Computed values

- monoclinic HfO2(-111) after fluorination to a coverage of 18.3 F/nm², one impact of a neutral 25 eV H atom, incident along the normal, on a line that passes 1.14 Å from F 1.0 Å above the top and 1.30 Å from Hf 0.5 Å below the top, slab at 0 K, depths below the host's highest atom, negative above it: r²SCAN molecular dynamics (remark: one trajectory, not a mean) E_kin,proj(t = 5.7 fs) 20.84 eV, E_kin,proj(t = 6.7 fs) 20.66 eV, E_kin,proj(t = 14.8 fs) 22.76 eV, E_kin,proj(t = 25.5 fs) 14.86 eV, E_kin,proj(t = 30.4 fs) 8.79 eV, E_kin,proj(t = 34.3 fs) 16.14 eV
- rearranged form of amorphous Si3N4 with NH2 and NH, one impact of a neutral 15 eV Ar atom, incident along the normal, aimed at a point 0.1 Å from the middle of the widest gap between the top atoms, on a line that passes 1.87 Å from H 2.1 Å below the top and 0.54 Å from N 3.1 Å below the top, slab at 0 K, at the moment of the greatest force on the projectile: r²SCAN molecular dynamics (remark: the total energy wasn't well conserved; one trajectory, not a mean; a learned potential made the glass) projectile's kinetic energy 6.56 eV
- clean Si(100)-p(2×2) with buckled dimers, one impact of a neutral 50 eV Ar atom, incident at 75° from the normal, on a line that passes 1.56 Å from Si at the top and 1.55 Å from Si 0.7 Å below the top, slab at 0 K, depths below the host's highest atom, negative above it: r²SCAN molecular dynamics (remark: one trajectory, not a mean) E_kin,proj(t = 132.9 fs) 43.87 eV
- clean (111) surface of platinum, one impact of a neutral 14.3 eV Xe atom, incident at 45° from the normal, on a line that passes 1.30 Å from Pt at the top and 0.93 Å from Pt at the top, slab at 0 K, depths below the host's highest atom, negative above it: r²SCAN molecular dynamics (remark: one trajectory, not a mean) E_kin,proj(t = 1.3 fs) 14.35 eV, E_kin,proj(t = 16.5 fs) 14.38 eV, E_kin,proj(t = 30.6 fs) 14.41 eV, E_kin,proj(t = 44.8 fs) 14.32 eV, E_kin,proj(t = 59 fs) 13.89 eV, E_kin,proj(t = 73.6 fs) 12.56 eV
- clean (111) surface of copper, one impact of a neutral 15 eV Ar atom, incident along the normal, aimed at a point 0.1 Å from the middle of the widest gap between the top atoms, on a line that passes 1.36 Å from Cu at the top and 1.47 Å from Cu at the top, slab at 0 K, depths below the host's highest atom, negative above it: r²SCAN molecular dynamics (remark: one trajectory, not a mean) E_kin,proj(t = 65.5 fs) 0.78 eV, E_kin,proj(t = 88.9 fs) 1.72 eV, E_kin,proj(t = 110.4 fs) 2.10 eV, E_kin,proj(t = 130.5 fs) 2.20 eV, E_kin,proj(t = 150.5 fs) 2.20 eV
- amorphous SiO2 (1.4 free OH nm⁻²), one impact of a neutral 25 eV H atom, incident along the normal, aimed at a point 0.1 Å from the highest Si atom, on a line that passes 1.28 Å from O at the top and 1.96 Å from H 0.1 Å above the top, slab at 0 K, depths below the host's highest atom, negative above it: r²SCAN molecular dynamics (remark: the pseudopotentials make the closest collision's repulsion too low; one trajectory, not a mean; a learned potential made the glass) E_kin,proj(t = 5.7 fs) 17.31 eV, E_kin,proj(t = 6.8 fs) 21.20 eV, E_kin,proj(t = 7.7 fs) 21.90 eV, E_kin,proj(t = 8.7 fs) 22.05 eV, E_kin,proj(t = 9.7 fs) 22.06 eV
- clean (100) surface of tungsten, one impact of a neutral 15 eV He atom, incident along the normal, on a line that passes 1.18 Å from W at the top and 1.79 Å from W at the top, slab at 0 K, depths below the host's highest atom, negative above it: r²SCAN molecular dynamics (remark: one trajectory, not a mean) E_kin,proj(t = 0.5 fs) 14.95 eV, E_kin,proj(t = 2.9 fs) 14.82 eV, E_kin,proj(t = 5.3 fs) 14.49 eV, E_kin,proj(t = 7.8 fs) 13.54 eV, E_kin,proj(t = 10.5 fs) 9.57 eV, E_kin,proj(t = 11.1 fs) 8.63 eV
- graphite cut parallel to the (0001) plane, one impact of a neutral 30 eV Ar atom, incident along the normal, aimed at a point 0.1 Å from the middle of the widest gap between the top atoms, on a line that passes 1.32 Å from C at the top and 1.36 Å from C at the top, slab at 0 K, depths below the host's highest atom, negative above it: r²SCAN molecular dynamics (remark: one trajectory, not a mean) E_kin,proj(t = 1.1 fs) 30.01 eV, E_kin,proj(t = 6.5 fs) 29.53 eV, E_kin,proj(t = 12 fs) 26.11 eV, E_kin,proj(t = 18.4 fs) 13.62 eV, E_kin,proj(t = 20 fs) 10.02 eV, E_kin,proj(t = 43.9 fs) 1.62 eV
- bare Si0.5Ge0.5(100), with buckled dimers (p(2×2)), one impact of a neutral 25 eV Ar atom, incident along the normal, aimed at a point 0.1 Å from the highest Si atom, on a line that passes 0.10 Å from Si 0.9 Å below the top and 1.97 Å from Ge 3.1 Å below the top, slab at 0 K, depths below the host's highest atom, negative above it: r²SCAN molecular dynamics (remark: one trajectory, not a mean) E_kin,proj(t = 46.7 fs) 1.32 eV, E_kin,proj(t = 70 fs) 1.53 eV, E_kin,proj(t = 113.6 fs) 1.95 eV, E_kin,proj(t = 155.6 fs) 1.98 eV, E_kin,proj(t = 197.6 fs) 2.29 eV, E_kin,proj(t = 233.6 fs) 2.36 eV
- ML MoS2, one impact of a neutral 25 eV Ar atom, incident along the normal, aimed at a point 0.1 Å from the middle of the widest gap between the top atoms, on a line that passes 1.73 Å from S at the top and 1.87 Å from S at the top, slab at 0 K, depths below the host's highest atom, negative above it: r²SCAN molecular dynamics (remark: one trajectory, not a mean) E_kin,proj(t = 80.6 fs) 0.02 eV, E_kin,proj(t = 164.8 fs) 0.01 eV, E_kin,proj(t = 261.8 fs) 1.89 eV, E_kin,proj(t = 307.9 fs) 4.92 eV, E_kin,proj(t = 334.2 fs) 5.12 eV